{"formula": "tetragonal NiAlGe", "sg": "#129", "xc": "DFT (LDA)", "DOS within ~0.2 eV of EF [states/eV per atom]": 0.348}